Q: What does r²SCAN give for La4Rh3Ga16 (P4/mmm)?
A: The plasma frequency is 2.71 eV, the rms Fermi velocity is 5.72 ×10⁵ m/s, the resistivity times mean free path is 40.1 ×10⁻¹⁶ Ω m², the lowest plasma frequency is 1.86 eV, the highest plasma frequency is 3.04 eV and the resistivity times mean free path along best axis is 32.4 ×10⁻¹⁶ Ω m².